Simulation summary

Compound & Space group & Functional & Result \\
\hline
BaMn2(P2O7)2 & P-1 & r2SCAN+U & first-neighbor distance r(P–O) 1.48 Å; first-neighbor distance r(Mn–O) 1.92 Å; first-neighbor distance r(Ba–O) 2.76 Å \\
CaYRh₂Zn & Imm2 & r2SCAN & first-neighbor distance r(Rh–Zn) 2.55 Å; first-neighbor distance r(Ca–Rh) 2.90 Å; first-neighbor distance r(Y–Rh) 2.95 Å \\
MgGaVO₄ & Imma & r2SCAN+U & first-neighbor distance r(Ga–O) 1.86 Å; first-neighbor distance r(V–O) 1.98 Å; first-neighbor distance r(Mg–O) 2.05 Å \\
MoO2F2 & Cmcm & r2SCAN+rVV10 & first-neighbor distance r(Mo–O) 1.71 Å; first-neighbor distance r(Mo–F) 1.85 Å \\
Zn₂GeS₄ & I4̄2m & r2SCAN & first-neighbor distance r(Ge–S) 2.22 Å; first-neighbor distance r(Zn–S) 2.34 Å \\
Ag₂ZnSnTe₄ & I4̄ & r2SCAN+rVV10 & first-neighbor distance r(Zn–Te) 2.63 Å; first-neighbor distance r(Ag–Te) 2.76 Å; first-neighbor distance r(Sn–Te) 2.78 Å \\
Rb₃CuF₆ & I4/m & r2SCAN & first-neighbor distance r(Cu–F) 1.89 Å; first-neighbor distance r(Rb–F) 2.65 Å \\
Ca₃GaN₃ & P6₃/m & r2SCAN & first-neighbor distance r(Ga–N) 1.89 Å; first-neighbor distance r(Ca–N) 2.40 Å \\